Computed values

Task: estimate the HSE06 hybrid DFT result for an N dangling bond (backed by three Ga) near the interface of Si3N4 on the polar faces of Al0.25Ga0.75N (1.0 Å into the Al0.25Ga0.75N from interface 2, the N face, (000-1), of Al0.25Ga0.75N against Si3N4) (remark: one site in one model; this method failed its lab check on Si and SiC).
Answer: transition level above valence band of Al0.25Ga0.75N (0/-1) 1.59 eV

Q: What does TASK give for oxygen vacancy near the Al$_{2}$O$_{3}$/Al$_{0.25}$Ga$_{0.75}$N(0001) interface (N-face (000-1) Al$_{0.25}$Ga$_{0.75}$N/a-Al$_{2}$O$_{3}$ interface 2, site 1.1 Å into the Al$_{2}$O$_{3}$, bonded to 3 Al) (remark: one site in one model; one charge is only metastable; the glass itself may hold the carrier; the defect moves or rebonds away from this site; not converged with the cell's size; the same calculation in HSE06 missed its lab check)?
A: The transition level above valence band of Al0.25Ga0.75N (-1/-2) is 4.03 eV.